{"formula": "CdZnTe2(110) covered by TiSi", "xc": "r2SCAN", "γ_int [J m-2]": 0.83}
{"formula": "GaN(0001) covered by MoP", "xc": "r2SCAN", "γ_int [J m-2]": 1.22}
{"formula": "SiGe(100) covered by C49-TiSi2", "xc": "r2SCAN", "γ_int [J m-2]": 1.55}
{"formula": "diamond(110) covered by TaPd3", "xc": "r2SCAN", "γ_int [J m-2]": 4.38}
{"formula": "ZnO(0001) covered by TiZn2", "xc": "r2SCAN", "γ_int [J m-2]": -0.83}
{"formula": "β-Ga2O3(100) covered by V", "xc": "r2SCAN", "γ_int [J m-2]": -4.28}
{"formula": "PdCu on In2AsP(001)", "xc": "r2SCAN", "γ_int [J m-2]": 0.11}
{"formula": "SiGe(110) covered by W", "xc": "r2SCAN", "γ_int [J m-2]": 1.55}